Calculations on Li₃Al₂NiO₆ (C2/m) with LDA+U yield a largest spin moment on one atom of 0.999 μB.
Calculations on CrGaO₃ (R32) (+2.25% (0001) biaxial strain) with GGA-PBEsol yield a largest spin moment on one atom of 2.649 μB, an energy relative to the unstrained cell of 11.10 meV/atom and a mean in-plane stress, positive in tension of 8.389 GPa.